## K₃NiF₆ (P4/m)
r2SCAN+U results
remark: the magnetic order is undecided
total magnetic moment per atom: 0.10 Bohr magnetons per atom

## CeAcF6 (P21/m)
r2SCAN+rVV10 results
remark: the magnetic order is undecided
total magnetic moment per atom: 0.12 Bohr magnetons per atom